polydymite (Ni3S4), +3% uniaxial strain along [111]
functional: optB88-vdW
average DOS within approximately ±0.4 eV of the Fermi level: 0.622 states/eV per atom

NiTaSi [F-43m, no. 216]
functional: PET-OMat-S (machine-learned potential)
K_0: 196 GPa